{"compound": "BaMn2Bi2", "space_group": "I4/mmm, No. 139", "method": "r2SCAN+rVV10", "bulk modulus [GPa]": 40}
{"compound": "Hf3PbC2Bi", "space_group": "P2/m, No. 10", "method": "r2SCAN meta-GGA", "bulk modulus [GPa]": 59}
{"compound": "Ir24Zn13Si11", "space_group": "P-3m1, No. 164", "method": "r2SCAN meta-GGA", "bulk modulus [GPa]": 267}
{"compound": "Sc3V7C8", "space_group": "I4/m, No. 87", "method": "r2SCAN meta-GGA", "bulk modulus [GPa]": 211}
{"compound": "MgInF3", "space_group": "Pm-3m, No. 221", "method": "r2SCAN+rVV10", "bulk modulus [GPa]": 82}
{"compound": "Ba3SrTe2Se2", "space_group": "Pm", "method": "r2SCAN+rVV10", "bulk modulus [GPa]": 37}
{"compound": "ScGe", "space_group": "P63/mmc", "method": "r2SCAN meta-GGA", "bulk modulus [GPa]": 81}
{"compound": "VS", "space_group": "Cmcm, No. 63", "method": "r2SCAN meta-GGA", "bulk modulus [GPa]": 98}
{"compound": "Zr3Si2AsS3", "space_group": "Pmmn, No. 59", "method": "r2SCAN meta-GGA", "bulk modulus [GPa]": 128}
{"compound": "MgNb2O4", "space_group": "Pnnm, No. 58", "method": "r2SCAN meta-GGA", "bulk modulus [GPa]": 178}
{"compound": "Rb3MgScHfO6", "space_group": "P-6c2", "method": "r2SCAN+rVV10", "bulk modulus [GPa]": 106}
{"compound": "ZrPtGa", "space_group": "P-62c, No. 190", "method": "r2SCAN meta-GGA", "bulk modulus [GPa]": 170}
{"compound": "Mg2CoIr5B2", "space_group": "P4/mbm, No. 127", "method": "r2SCAN meta-GGA", "bulk modulus [GPa]": 236}
{"compound": "Pt3In", "space_group": "I4/mmm, No. 139", "system": "spin polarisation off", "method": "r2SCAN meta-GGA", "bulk modulus [GPa]": 212}
{"compound": "Co14Al", "space_group": "P42/mnm, No. 136", "method": "r2SCAN meta-GGA", "bulk modulus [GPa]": 203}
{"compound": "KCa4P2Br3", "space_group": "R-3m", "method": "r2SCAN meta-GGA", "bulk modulus [GPa]": 34}
{"compound": "Rb4Si5O12", "space_group": "P-4, No. 81", "method": "r2SCAN+rVV10", "bulk modulus [GPa]": 11}
{"compound": "MgTa6S3", "space_group": "I4/mmm, No. 139", "method": "r2SCAN+rVV10", "bulk modulus [GPa]": 100}
{"compound": "HfZr2N3", "space_group": "P-3m1, No. 164", "method": "r2SCAN meta-GGA", "bulk modulus [GPa]": 268}
{"compound": "KErS2", "space_group": "R-3m, No. 166", "method": "r2SCAN meta-GGA", "bulk modulus [GPa]": 49}
{"compound": "ordered In0.5Al0.5N", "space_group": "Pmc21, No. 26", "method": "r2SCAN+rVV10", "bulk modulus [GPa]": 175}
{"compound": "YBi3S6", "space_group": "R-3m, No. 166", "method": "r2SCAN+rVV10", "bulk modulus [GPa]": 35}
{"compound": "Ba8O7(O2)", "space_group": "I4/mmm, No. 139", "method": "r2SCAN meta-GGA", "bulk modulus [GPa]": 74}
{"compound": "Ba2H3(OH)", "space_group": "P21/m, No. 11", "method": "r2SCAN+rVV10", "bulk modulus [GPa]": 39}